Simulation summary

crystal  symmetry  case  theory  E$_f$ [eV]
LiBC  P63/mmc  neutral B vacancy, B-rich  r²SCAN  5.3